r²SCAN on HSE06 geometries gives the F_i–Ba_Hf pair in m-HfO2 (charge 0, spin 1/2, about C1 symmetry, nucleus: O with 3 Hf at 2.05 to 2.16 Å and 1 O at 2.33 Å, 2.33 Å from the atom with the most spin) (remark: a lower, rearranged state exists) a quadrupole coupling eQVzz/h of ¹⁷O of -2.56 MHz and a net spin on the atom (in its Voronoi cell) of 0.199 electrons.